In$_{6}$La$_{5}$Sr (Immm), neutral La antisite on the In site ($\mathrm{La_{In}}$) (next to 6 In, 6 La and 2 Sr), 24-atom simulation cell by r²SCAN+SOC → DOS within ~0.4 eV of E$_{F}$ 0.758 states/eV per atom
Ag$_{2}$PdPt$_{5}$ (C2/m), neutral Pd antisite on the Ag site ($\mathrm{Pd_{Ag}}$), 32-atom simulation cell by GGA-PBEsol → DOS within ~0.4 eV of E$_{F}$ 1.235 states/eV per atom
δ-Pd2Al3 (P-3m1), Ag substituting for Pd, 8.33% Ag by r²SCAN-L → DOS within ~0.4 eV of E$_{F}$ 0.236 states/eV per atom
Ti4GaC3 (P63/mmc) by r²SCAN → DOS within ~0.4 eV of E$_{F}$ 0.244 states/eV per atom
Ca$_{2}$CuP$_{3}$Pt$_{7}$ (I$\bar{4}$m2), neutral missing P atom ($\mathrm{v_{P}}$) (5-fold site), 26-atom simulation cell by SOGGA (remark: doubtful: the cell's symmetry or starting geometry may have kept it from a lower structure) → DOS within ~0.4 eV of E$_{F}$ 0.540 states/eV per atom
GaPdU (P$\bar{6}$2m), Zn at the Pd position ($\mathrm{Zn_{Pd}}$) (next to 6 Ga and 3 U), with 16.7% zinc by DFT-LDA → DOS within ~0.4 eV of E$_{F}$ 2.025 states/eV per atom, spin polarisation in the vicinity of the Fermi level 66.86 %, total spin magnetic moment of the cell 13.28 μB, maximum atom-resolved spin moment 1.941 μB
CN$_{6}$Nb$_{4}$Ta$_{3}$ (I4mm) by HISS → DOS within ~0.4 eV of E$_{F}$ 0.325 states/eV per atom
Ga$_{4}$PdSc (P2$_{1}$/m) by GGA-PBEsol → DOS within ~0.4 eV of E$_{F}$ 0.304 states/eV per atom